Crystal, Case, Method, Remark, Result
interstitial Ni in amorphous ZrO₂, "defect charge 0, ensemble average over cells", r2SCAN, a learned potential made the glass, Bader charge of Ni (at the transition state of migration) 0.34 e; net spin moment (at the transition state of migration) 0.0 μB; distance from Ni to its nearest atom (at the transition state of migration) 1.87 Å; strain energy of the glass (at the transition state of migration) 1.12 eV
an extra Ni atom in amorphous Si4O5N2, "charge -1, mean over cells' lowest sites", r2SCAN, a learned potential made the glass, Bader charge of Ni 0.36 e; net spin moment 1 μB
Ni on Ta's site in amorphous Ni50Ta50, mean over sites, r2SCAN, a learned potential made the glass, Bader charge of Ni -0.59 e; Bader volume of Ni 13.6 Å³; magnetic moment of Ni 0 μB; distance from Ni to its nearest atom 2.43 Å
α-cristobalite SiO2(101) with 4.9 single silanols per nm², "Ni atom (in H3N2Ni; bonded to 2 N, and to 2 O of the surface) of the adsorbed product of the step O-Ni(acac)* + N2H4 → O-Ni(NHNH2)* + Hacac (earlier: Ni(acac)2 binds at O-H and loses acac as Hacac), coverage 0.61 per nm²", r²SCAN on r²SCAN+rVV10 geometries, the product may have lower forms, Bader charge of Ni (ground state) 0.86 e